Calculated properties

Task: estimate the r²SCAN+rVV10 result for a Pca2_1 ZrO2 (001) slab in vacuum (2 cation layers) (polar c axis, 2 O replaced by 2 F apiece on each surface per 27 Å² cell, faces labeled by the as-cut polarization) (remark: not checked against measurements; the film left that phase as it relaxed, and what it became depends on the search).
Answer: average bond length in cation layer 1 from the positive polar surface 2.099 Å and average bond length in cation layer 2 from the positive polar surface 2.099 Å

Task: estimate the r²SCAN+rVV10 result for a Pca2_1 Hf0.5Zr0.5O2 (100) slab in vacuum (2 cation layers) (P along c, Hf and Zr ordered on alternate planes, F substituted for 2 O per 26 Å² on each face, 2 F per O removed) (remark: not checked against measurements).
Answer: average bond length in cation layer 1 from the positive polar surface 2.095 Å and average bond length in cation layer 2 from the positive polar surface 2.091 Å

Q: What does r²SCAN+rVV10 give for a t-HfO2 (100) slab in vacuum (P42/nmc, 8 cation layers) (indexed with a = 3.6 Å, b = 3.6 Å, c = 5.2 Å, 3 × (O → 2 F) per 37 Å² surface cell on each side) (remark: not checked against measurements; it may have no barrier to the lower form; only metastable)?
A: The mean cation–anion bond length in cation layer 1 (numbered from the higher-vacuum-level side) is 2.051 Å, the mean cation–anion bond length in cation layer 2 (numbered from the higher-vacuum-level side) is 2.139 Å, the mean cation–anion bond length in cation layer 3 (numbered from the higher-vacuum-level side) is 2.136 Å, the mean cation–anion bond length in cation layer 4 (numbered from the higher-vacuum-level side) is 2.147 Å, the mean cation–anion bond length in cation layer 5 (numbered from the higher-vacuum-level side) is 2.148 Å and the mean cation–anion bond length in cation layer 6 (numbered from the higher-vacuum-level side) is 2.158 Å.